In the lab, unstrained AsS (α-realgar, P21/c) shows a band gap of 2.4 eV. r2SCAN+D3(BJ) gives α-AsS (strained +3.6% in shear between [010] and [001]) a calculated band gap of 1.79 eV.

DFT (PBE) predicts that MgSn2O3 (P21/m) has a calculated band gap of 1.42 eV.

r2SCAN+SOC predicts that NbYSe₂Te₂ (P6̄m2, hexagonal) has a calculated band gap of 0.00 eV.

r2SCAN+rVV10 gives Ni₃CoGe₂Si₂ (Pm, monoclinic) (+0.5% axial strain in the [001] direction) a calculated band gap of 0.00 eV.